Calculated properties

| crystal | space group | functional | result |
|---|---|---|---|
| CaSr<sub>2</sub>P<sub>2</sub> | Cmc2<sub>1</sub> | r²SCAN+rVV10 | field gradient Vzz (Ca) 1.59 ×10²¹ V/m²; field gradient's asymmetry (Ca) 0.06; quadrupole coupling size (Ca) 1.57 MHz; highest NQR line (Ca) 0.336 MHz |
| zinc tin antimonide | I-42d | r²SCAN+rVV10 | field gradient Vzz (Sb) -26.1 ×10²¹ V/m²; field gradient's asymmetry (Sb) 0.60; quadrupole coupling size (Sb) 342 MHz; highest NQR line (Sb) 96.7 MHz |